Crystal & Symmetry & System & Functional & Volume [Å³ per atom] \\
\hline
AgInSeTe & R3m, rhombohedral & +2.4% biaxial strain in the (0001) plane & DFT-PBEsol & 31.0 \\
Au6Cu2Zn & Fmmm & - & DFT (r2SCAN) & 15.8 \\